Simulation summary

HSE06 predicts that Ba1 F1 O3 V1 in #62 has a calculated bandgap of 4.55 eV. HSE06 predicts that Cs2 O4 Tl1 V1 in #44 has a calculated bandgap of 4.70 eV. HSE06 gives Li2 P2 Pt1 in #14 a calculated bandgap of 0.00 eV. r2SCAN+rVV10 predicts that Ba1 Cu1 S4 in #83 has a calculated bandgap of 0.00 eV. HSE06 gives RbAuS in Cmcm a calculated bandgap of 2.88 eV. DD-RSH-CAM gives SiN in Cmc21 a calculated bandgap of 3.25 eV. HSE06 predicts that P3 Pt2 S1 in #2 has a calculated bandgap of 1.20 eV. PBE predicts that KHfS2 in P63/mmc has a calculated bandgap of 0.00 eV.